Calculated properties

Crystal & Symmetry & Method & Polycrystalline longitudinal elastic wave velocity v$_l$ [km s⁻¹] & Polycrystalline transverse sound velocity [km s⁻¹] & Debye temperature (elastic) [K] \\
\hline
CuHf3N4 & Pm-3m & PET-OMAD-S (machine-learned potential) & 5.962 & 3.568 & 529.3 \\
LaAgMg3In2 & P-4m2 & HSEsol & 4.340 & 2.585 & 293.5 \\